When fluorite-type Al2Cu in Fm-3m is calculated with DFT-LDA, the density of states within about 0.2 eV of the Fermi level is 0.273 states/eV per atom and the mean Fermi velocity is 11.66 10⁵ m/s. When Cr2AlAs in P2_1 (+3% biaxial strain in the (100) plane, other dimensions held) is calculated with rSCAN, the density of states within about 0.2 eV of the Fermi level is 0.581 states/eV per atom, the spin polarisation near the Fermi level is -43.09 % and the largest spin moment on one atom is 2.190 μB. We ran GGA-PBE on AgCuIn2 in P3m1 and found that its density of states within about 0.2 eV of the Fermi level is 0.352 states/eV per atom and its mean Fermi velocity is 9.160 10⁵ m/s. We ran revTPSS on SiSn in Pm-3m and found that its density of states within about 0.2 eV of the Fermi level is 0.544 states/eV per atom and its mean Fermi velocity is 14.00 10⁵ m/s. We ran GGA-PBEsol on Ge5SiC2 in R3m (+2% biaxial strain in the (0001) plane, other dimensions held) (remark: doubtful) and found that its density of states within about 0.2 eV of the Fermi level is 0.080 states/eV per atom. We ran GGA-PBE on GaBSb2 in R3m (on the lattice of InBSb2) (remark: doubtful) and found that its density of states within about 0.2 eV of the Fermi level is 0.096 states/eV per atom. When Ta6CN2 in P312 is calculated with WC, the density of states within about 0.2 eV of the Fermi level is 0.300 states/eV per atom. We ran rSCAN on In2TeS in R-3m (at 1.5 GPa) and found that its density of states within about 0.2 eV of the Fermi level is 0.488 states/eV per atom and its mean Fermi velocity is 7.106 10⁵ m/s.